Calculated properties

According to ωB97M-V without VV10//ωB97X-D3(BJ), gaseous InF2(NH2) (name: amidodifluoroindium) has a μ of 3.74 D.

At the HSE06 on r2SCAN geometries level, an O atom (bonded to 3 In; 3.38 Å from the defect) at interstitial H (charge +1; as a hydroxyl; nearest metals Ga at 2.4 Å, In at 2.6 Å, In at 2.6 Å, Zn at 2.7 Å and In at 2.8 Å) in a-In–Ga–Zn–O with cation ratio In:Ga:Zn = 3:1:2 (remark: such values missed their lab check; a learned potential made the glass) shows a ¹⁷O NMR quadrupolar coupling parameter C_Q of 6.09 MHz.

According to r2SCAN+rVV10, HfBr4 adsorbed on Si(100)-(2×1), with one H on each dimer atom (coverage 0.85 per nm², intact) has an adsorbate net charge from Bader analysis of -0.02 e and a change in vacuum level on adsorption of 0.36 eV.

At the r2SCAN+rVV10//rev-vdW-DF2 level, the reaction Ru(acac)3(g) + 9/2 H2(g) → Ru(s) + 3 CH3CCH(g) + 3 C2H2(g) + 6 H2O(g) (acac: acetylacetonate) (remark: this method missed its lab check, putting depositions too far uphill) shows a reaction energy (electronic) of 11.74 eV, a reaction free energy at 200 °C with each gas at 1 bar of 6.00 eV, a reaction free energy at 300 °C with each gas at 1 bar of 4.81 eV and a reaction free energy at 400 °C with each gas at 1 bar of 3.63 eV.